| Formula | Theory | Remark | Result |
|---|---|---|---|
| P-62m Pd2Si(11-21) on I4/mmm Li2CN2(101) | r2SCAN+rVV10 | this method failed a lab check: work of separation | W_sep 0.80 J/m² |
| B-terminated Mo2B (001) with a Na (110) overlayer | r2SCAN+rVV10 | - | W_sep 1.48 J/m²; interfacial work of adhesion (bounded above by 2γ of the metal) 0.53 J/m²; angle of contact 0 deg; interfacial separation 2.10 Å |
| cubic MgSe2 (100)/tetragonal InGaSb2 (001) [zincblende (100)] | r2SCAN+rVV10 | - | W_sep 0.64 J/m²; shortest distance across the interface 2.58 Å; interface dipole 0.12 eV |
| Pnma Ba3GeO(010) on I4/mmm Ba2ZrS4(001) | r2SCAN+rVV10 | - | W_sep 0.68 J/m²; shortest distance across the interface 2.63 Å; interface dipole -0.98 eV |
| P63/mmc CuScO2(11-22) on I-42d ZnCN2(110) | r2SCAN+rVV10 | - | W_sep 1.36 J/m²; shortest distance across the interface 1.89 Å; interface dipole -0.98 eV |
| AlB2-type YSi2 (10-10)/trigonal La2O2Se (01-11) | r2SCAN+rVV10 | this method failed a lab check: work of separation | W_sep 0.75 J/m² |
| Mo2C (111) with a Ce (111) overlayer | r2SCAN+rVV10 | this method failed its lab check | W_sep 3.62 J/m²; interfacial work of adhesion (bounded above by 2γ of the metal) 2.87 J/m²; angle of contact 0 deg |
| pyrite-type CuS2 (100)/fcc Au (100) | r2SCAN+rVV10 | - | W_sep 1.20 J/m²; shortest distance across the interface 2.41 Å; contact potential difference Φ(CuS2) − Φ(Au) 0.19 eV |
| cubic LaS (100)/trigonal SrZn2As2 (10-11) | r2SCAN+rVV10 | this method failed a lab check: work of separation | W_sep 1.00 J/m² |
| TiN(001) on B-ended AlB2(10−14) (aluminium diboride structure) | r2SCAN+rVV10 | this method failed its lab check | W_sep 1.69 J/m²; interfacial work of adhesion (bounded above by 2γ of the metal) 1.69 J/m²; angle of contact 93 deg |
| cubic ScN (100)/tetragonal HfO2 (001) | r2SCAN+rVV10 | - | W_sep 1.87 J/m²; shortest distance across the interface 2.05 Å; interface dipole -1.81 eV |
| tetragonal Ba4As2O (001)/PbFCl-type NdOCl (001) | r2SCAN+rVV10 | - | W_sep 0.26 J/m²; shortest distance across the interface 3.29 Å; interface dipole -0.34 eV |
| tetragonal CaMoO4 (001)/cubic C (100) | r2SCAN+rVV10 | - | W_sep 1.43 J/m²; shortest distance across the interface 1.42 Å; interface dipole -1.55 eV |
| Li2O (110) with a Pt (111) overlayer | r2SCAN+rVV10 | this method failed a lab check: a work of adhesion's change between two substrates | W_sep 1.29 J/m²; interfacial work of adhesion (bounded above by 2γ of the metal) 1.29 J/m²; angle of contact 113 deg |
| CsCl-type HoHg (100)/L12 Ni3Si (100) | r2SCAN+rVV10 | - | W_sep 4.22 J/m²; shortest distance across the interface 2.40 Å; contact potential difference Φ(HoHg) − Φ(Ni3Si) -1.64 eV |
| Fddd Sc2S3(001) on F-43m InP(110) | r2SCAN+rVV10 | - | W_sep 0.49 J/m²; shortest distance across the interface 2.73 Å; interface dipole -0.31 eV |